Mg3IrSi3 in C2/m
functional: r2SCAN meta-GGA
real part of the relative permittivity at 633 nm: 5.0
ε$_{2}$ at 633 nm: 18

hexagonal Sc$_{3}$Ni$_{2}$Zn$_{3}$ in P$\bar{6}$2m, #189
functional: r2SCAN meta-GGA
real part of the relative permittivity at 633 nm: -5.7
ε$_{2}$ at 633 nm: 14